DFT results

NiBe in Pm-3m, compare: elements; DFT-LDA; volume in the local-density approximation 8.33 Å3/atom; LDA formation energy -0.510 eV/atom